Computed values

Crystal	Space group	System	Theory	Remark	E_f [eV]
CsH5P2O8	P-1	neutral O vacancy (site 7 of 8), 32-atom cell, from the pure elements	HSE	-	3.60
La2Ni9Sr	R-3m	neutral strontium antisite on the lanthanum site (Sr_La), 36-atom simulation cell, with respect to the elemental phases	r²SCAN	doubtful	1.17
Au3La2Pd2	C2/m	neutral palladium antisite on the gold site (Pd_Au) (12-fold site), 28-atom simulation cell, with respect to the elemental phases	r2SCAN+D3(BJ)	-	0.10
ordered YGa1.5Al1.5	Pmmm	neutral aluminum antisite on the yttrium site (Al_Y), 32-atom simulation cell, with respect to the elemental phases	GGA-PBEsol	-	2.85
B3N2As	I-4m2	neutral N interstitial, 30-atom cell, from the pure elements	r²SCAN	-	1.39
Mg2O3V	C2/m	neutral oxygen vacancy defect (Va_O) (next to 3 Mg and 3 V), 48-atom simulation cell, with respect to the elemental phases	HSE	doubtful: it includes the strain energy of another functional's geometry	6.20
CoH6LaSr	F-43m	neutral native lanthanum interstitial (La_i), 36-atom simulation cell, with respect to the elemental phases	MACE-MPA-0 (machine-learned potential)	-	4.17
Pd4RuTi3	P4/mmm	neutral oxygen at an interstitial site (O_i), 32-atom simulation cell, with respect to the elemental phases	SOGGA	doubtful: it includes the strain energy of another functional's geometry	-2.26
AlAsGa6Sb6	Imm2	neutral native aluminum interstitial (Al_i), 28-atom simulation cell, with respect to the elemental phases	r²SCAN	-	2.74
MnNi6Zn	P-6m2	neutral H interstitial, 24-atom cell, from the pure elements	r2SCAN+rVV10	-	-0.07
ordered Sc0.5Al0.5N	P2/m	neutral scandium vacancy defect (Vac_Sc) (site 2 of 3), 32-atom simulation cell, with respect to the elemental phases	GGA-PBEsol	doubtful	9.29
Fr2Se3	Cc	neutral helium at an interstitial site (He_i), supercell of 30 atoms, under selenium-rich conditions	optPBE-vdW	doubtful: it includes the strain energy of another functional's geometry	0.26